DFT results

Formula & Symmetry & Method & Remark & Formation energy [eV/atom] \\
\hline
orthorhombic Li4OBrCl & Cmcm, orthorhombic & LAK & doubtful: it includes the strain energy of another functional's geometry & -2.0 \\